Computed values

- α-Al2O3 [R-3c], interstitial Co, charge -1, atom: Co with 3 O at 1.83 to 2.24 Å and 4 Al at 2.07 to 2.32 Å, part of the defect: r2SCAN meta-GGA ground-state Bader charge of Co -0.69 e
- amorphous Ga2O3, O atom (of a hydroxyl; neighbours Ga at 1.87 Å (which has 4 O), Ga at 1.96 Å (5 O); H at 0.986 Å; 0.99 Å from the defect) at interstitial H (charge -1; as a hydroxyl; nearest metals Ga at 2.5 Å, Ga at 2.5 Å, Ga at 2.7 Å, Ga at 2.9 Å and Ga at 3.1 Å): HSE06 on r2SCAN geometries (remark: such values missed their lab check; a learned potential made the glass; metals trap two of the electrons) nuclear quadrupole coupling constant C_Q of ¹⁷O 8.07 MHz, EFG asymmetry parameter η 0.40
- cation-anion co-doped bulk Al0.67Sc0.33N in the graphite-like hexagonal phase (sheets held planar, Si replacing 8.33% of cations and C replacing 8.33% of anions), fully relaxed, single Al28Sc16Si4C4N44 SQS: r2SCAN+rVV10 CN_eff(Al) 4.5, mean bond distance of Al to its bonded neighbours 1.974 Å, CN_eff(Sc) 4.8, mean bond distance of Sc to its bonded neighbours 2.115 Å, CN_eff(Si) 3.8, mean bond distance of Si to its bonded neighbours 1.854 Å
- Si [Fd-3m], W on Si's site at the perfect screw dislocation, Burgers vector 1/2⟨110⟩, line along ⟨110⟩, core structure: glide set, reconstructed with a double period, one defect per 15.4 Å of line: r2SCAN meta-GGA (remark: this method missed its lab check) defect–dislocation binding energy at E_F = E_V + 0.21 eV, positive for attraction 0.97 eV, defect–dislocation binding energy at E_F = E_V + 0.57 eV, positive for attraction 0.97 eV